compound, space group, functional, result, observed
orthorhombic MgMnGeO4, "Pnma, orthorhombic", r2SCAN+U shifted to the HSE06 gap, refractive index at long wavelengths 1.78; electronic permittivity 3.19; refractive index at 589 nm 1.81; birefringence at long wavelengths 0.049; birefringence at 589 nm 0.050; Abbe number 39, -
triclinic CsHfPS5, "P-1, triclinic", r2SCAN+rVV10 shifted to the HSE06 gap, refractive index at long wavelengths 2.20; electronic permittivity 4.84; refractive index at 589 nm 2.31; birefringence at long wavelengths 0.154; birefringence at 589 nm 0.203; Abbe number 13, -
triclinic FeVO4·H2O, "P-1, triclinic", r2SCAN+U shifted to the HSE06 gap, refractive index at long wavelengths 2.04; electronic permittivity 4.16; refractive index at 589 nm 2.12; birefringence at long wavelengths 0.072; birefringence at 589 nm 0.083; Abbe number 16, -
Ni2MnGeO6, R3, r2SCAN+U shifted to the HSE06 gap, refractive index at long wavelengths 2.41; electronic permittivity 5.82; refractive index at 589 nm 2.62; birefringence at long wavelengths 0.012; birefringence at 589 nm 0.034; onset of direct absorption at 1 per μm 2.80 eV, -
orthorhombic Ba5SnBi2, "Pnma, orthorhombic", r2SCAN shifted to the HSE06 gap + spin-orbit coupling, refractive index at long wavelengths 3.78; electronic permittivity 14.3; refractive index at 589 nm 3.10; birefringence at long wavelengths 0.252; birefringence at 589 nm 0.441; onset of direct absorption at 1 per μm 0.64 eV, -
monoclinic Ba2LaAg5S6, "C2/m, monoclinic", r2SCAN shifted to the HSE06 gap, refractive index at long wavelengths 2.50; electronic permittivity 6.23; refractive index at 589 nm 2.69; birefringence at long wavelengths 0.072; birefringence at 589 nm 0.071; onset of direct absorption at 1 per μm 2.47 eV, -
CsRbNaBi, P-3m1, r2SCAN+rVV10 shifted to the HSE06 gap, refractive index at long wavelengths 2.80; electronic permittivity 7.82; refractive index at 589 nm 3.15; birefringence at long wavelengths 0.168; birefringence at 589 nm 0.328; onset of direct absorption at 1 per μm 0.78 eV, -
orthorhombic Ba4TiIr2O10, "Cmc21, orthorhombic", r2SCAN shifted to the HSE06 gap, refractive index at long wavelengths 2.31; electronic permittivity 5.36; refractive index at 589 nm 2.22; birefringence at long wavelengths 0.207; birefringence at 589 nm 0.311; onset of direct absorption at 1 per μm 1.76 eV, -
C13H15N3O2S, P-1, r2SCAN+rVV10 shifted to the HSE06 gap, refractive index at long wavelengths 1.71; electronic permittivity 2.91; refractive index at 589 nm 1.74; birefringence at long wavelengths 0.263; birefringence at 589 nm 0.290; Abbe number 34, -
eriochalcite (CuCl2·2H2O), -, r2SCAN+rVV10 shifted to the HSE06 gap, refractive index at long wavelengths 1.70; electronic permittivity 2.91; refractive index at 589 nm 1.74; birefringence at long wavelengths 0.090; birefringence at 589 nm 0.103; Abbe number 28, refractive index 1.684 (single listed value)
triclinic Pt2VS6, "P-1, triclinic", r2SCAN+rVV10 shifted to the HSE06 gap, refractive index at long wavelengths 3.58; electronic permittivity 12.8; refractive index at 589 nm 3.98; birefringence at long wavelengths 1.045; birefringence at 589 nm 1.111; onset of direct absorption at 1 per μm 0.98 eV, -
monoclinic Al2S2BrCl, "Cm, monoclinic", r2SCAN+rVV10 shifted to the HSE06 gap, refractive index at long wavelengths 1.93; electronic permittivity 3.72; refractive index at 589 nm 1.97; birefringence at long wavelengths 0.077; birefringence at 589 nm 0.081; Abbe number 32, -